DFT results

When an O atom (bonded to 2 In and 1 Ga at 1.82 to 2.20 Å) in InGaZnO4 in the amorphous phase (pristine structure from quench run 2) is calculated with HSE06 on r2SCAN geometries (remark: such values missed their lab check; a learned potential made the glass), the C_Q(¹⁷O) is 4.77 MHz.